Calculated properties

Within r²SCAN+rVV10, ClF3 adsorbed on hydroxylated monoclinic HfO2(-111), with 2.3 terminal OH, 2.3 bridging OH and 2.3 H2O per nm² (coverage 0.76 per nm², intact) (remark: not checked against measurements; partly dissociated, with a bond stretched by over 18%) is found to have an adsorption energy (negative if bound) of -1.86 eV. Within RPBE//rev-vdW-DF2, IrF6 adsorbed on Ir(111) with an F precoverage of 9.7 nm⁻² (1.03 nm² cell) (remark: the same calculation in rev-vdW-DF2 missed its lab check on clean surfaces) is found to have an adsorption energy E_ads (negative = bound) of -0.61 eV and a coverage-induced change in adsorption energy from the clean surface (positive if weaker) of 0.60 eV. iPr-dad adsorbed on Al/Co-terminated CoAl(110) (iPr-dad: 1,4-diisopropyl-1,4-diazabutadiene) was studied in RPBE//rev-vdW-DF2 (remark: the same calculation in rev-vdW-DF2 missed its lab check), where its adsorption energy E_ads (negative = bound) equals -0.92 eV and its reaction energy to form it from the gases CH4, NH3 and H2 equals 8.68 eV. Within rev-vdW-DF2, AlMe3 adsorbed on bare CoSi2(111), ending in a Si-Co-Si trilayer (coverage 0.91 per nm², intact) (remark: not checked against measurements; counts from the monomer, though the vapour can be largely dimers; at best metastable, as a reacted form is lower in r2SCAN+rVV10) is found to have an adsorption energy (negative if bound) of -0.64 eV. HCl/H:4H-SiC(0001), with each top-layer Si bonded to a single H (coverage 1.02 per nm², intact) was studied in RPBE-D3//r²SCAN+rVV10 (remark: not checked against measurements), where its adsorption energy (negative if bound) equals -0.14 eV. the SiI3CH3 adsorbate on the Si termination of hexagonal MoSi2(10-11) was studied in rev-vdW-DF2 (remark: this method missed its lab check), where its adsorption energy E_ads (negative = bound) equals -0.72 eV and its formation energy relative to CH4(g), SiH4(g), HI(g) and H2(g) equals -2.67 eV. SiH2Cl2 adsorbed on fluorinated bixbyite In2O3(111), with 3.4 bridging F per nm² (coverage 0.56 per nm², intact) was studied in r²SCAN+rVV10 (remark: not checked against measurements; partly dissociated, with a bond stretched by over 18%; at best metastable, as a reacted form is lower in r2SCAN+rVV10; a bond of the surface opens), where its adsorption energy (negative if bound) equals -1.50 eV. Within r²SCAN+rVV10, N2H4 adsorbed on amorphous Al2O3 with 7.2 F per nm² (coverage 0.90 per nm², intact) (remark: not checked against measurements; one small patch, and a learned potential made the glass; the surface is metastable, as it has a lower form) is found to have an adsorption energy (negative if bound) of -1.89 eV. adsorbed BCl3 on Mo(110) was studied in RPBE//rev-vdW-DF2 (remark: the same calculation in rev-vdW-DF2 missed its lab check), where its adsorption energy E_ads (negative = bound) equals -0.96 eV and its reaction energy to form it from the gases HCl, BH3 and H2 equals -3.10 eV. Within optB88-vdW//rev-vdW-DF2, cyclo[CH2CH2CH2CHCH] adsorbed on Ru(10-11) (remark: the same calculation in rev-vdW-DF2 missed its lab check) is found to have an adsorption energy E_ads (negative = bound) of -1.68 eV and a reaction energy of formation from gaseous CH4 and gaseous H2 of 3.12 eV. Within RPBE-D3//r²SCAN+rVV10, SiF4 adsorbed on bare Si0.5Ge0.5(100), with buckled dimers (p(2×2)) (coverage 0.82 per nm², intact) (remark: the same calculation in r2SCAN+rVV10 missed its lab check; one random arrangement of the alloy; at best metastable, as a reacted form is lower in r2SCAN+rVV10) is found to have an adsorption energy (negative if bound) of -0.24 eV. Within vdW-DF2, CH2F2 adsorbed on the clean TiN(100) surface (coverage 0.86 per nm², intact) (remark: the same calculation in r2SCAN+rVV10 missed its lab check; the program warned about an electronic state) is found to have an adsorption energy (negative if bound) of -0.37 eV. adsorbed H2 on Pt(111) was studied in rev-vdW-DF2 (remark: this method missed its lab check), where its adsorption energy E_ads (negative = bound) equals -0.06 eV. Within RPBE-D3//r²SCAN+rVV10, SF6 adsorbed on the clean InP(110) surface (coverage 0.68 per nm², intact) (remark: the same calculation in r2SCAN+rVV10 missed its lab check; at best metastable, as a reacted form is lower in r2SCAN+rVV10) is found to have an adsorption energy (negative if bound) of -0.19 eV. WCl5 on dehydrated amorphous SiO2 with strained, exposed Si and 1.4 free OH/nm² (coverage 0.69 per nm², intact) was studied in ωB97M-V//r²SCAN+rVV10 (remark: the same calculation in r2SCAN+rVV10 missed its lab check; one small patch, and a learned potential made the glass; the surface is metastable, as it has a lower form; at best metastable, as a reacted form is lower in r2SCAN+rVV10; a bond of the surface opens), where its adsorption energy (negative if bound) equals -1.44 eV. AlMe3 adsorbed on fluorinated wurtzite ZnO(10-10), with 11.9 F per nm² (coverage 0.75 per nm², intact) was studied in RPA@PBEsol//r²SCAN+rVV10 (remark: not checked against measurements; counts from the monomer, though the vapour can be largely dimers; the surface is metastable, as it has a lower form; a bond of the surface opens), where its adsorption energy (negative if bound) equals -1.28 eV. Within ωB97M-V//r²SCAN+rVV10, MeOH adsorbed on bare α-MoO3(010) (coverage 0.77 per nm², intact) is found to have an adsorption energy (negative if bound) of -0.39 eV. Within rev-vdW-DF2//r²SCAN+rVV10, SiH2(NEt2)2 adsorbed on bare anatase TiO2(101) (coverage 0.52 per nm², intact) (remark: not checked against measurements; partly dissociated, with a bond stretched by over 18%; at best metastable, as a reacted form is lower in r2SCAN+rVV10) is found to have an adsorption energy (negative if bound) of -0.95 eV. Mo(CO)6 on the Co(0001) surface covered by one monolayer of H occupying fcc threefold hollows (coverage 1.19 per nm², intact) was studied in rev-vdW-DF2 (remark: not checked against measurements), where its adsorption energy (negative if bound) equals -0.36 eV. CH3OH on Si-terminated RhSi(011) (MnP prototype, axes b < a < c) was studied in optB88-vdW//rev-vdW-DF2 (remark: the same calculation in rev-vdW-DF2 missed its lab check), where its adsorption energy E_ads (negative = bound) equals -0.91 eV and its reaction energy to form it from the gases CH4, H2O and H2 equals 0.24 eV. Within rev-vdW-DF2, Cu(iPr-amd) adsorbed on Al-terminated θ-CuAl2(001) precovered with 21.9 Cu per nm² (1.83 nm² cell, iPr-amd: N,N'-diisopropylacetamidinate) (remark: this method missed its lab check on clean surfaces; the surface itself rearranges; the layer rearranges into a lower form than its reference; the layer is metastable) is found to have an adsorption energy E_ads (negative = bound) of -4.43 eV and a coverage-induced change in adsorption energy from the clean surface (positive if weaker) of -0.11 eV. Within r²SCAN+rVV10, RuO4 adsorbed on bare amorphous InGaZnO4 (coverage 0.86 per nm², intact) (remark: not checked against measurements; one small patch, and a learned potential made the glass) is found to have an adsorption energy (negative if bound) of -1.30 eV. CF3COOH on an unpassivated Ge(100) wafer surface, p(2×2) with buckled dimers (coverage 0.78 per nm², intact) was studied in HSE06-D3//r²SCAN+rVV10 (remark: the same calculation in r2SCAN+rVV10 missed its lab check), where its adsorption energy (negative if bound) equals -0.83 eV. Within optB88-vdW//rev-vdW-DF2, SiH3OCH(CH3)2/C54-TiSi2(111) (Si-terminated) (remark: the same calculation in rev-vdW-DF2 missed its lab check) is found to have an adsorption energy E_ads (negative = bound) of -0.73 eV and a formation energy relative to CH4(g), H2O(g), SiH4(g) and H2(g) of 0.64 eV.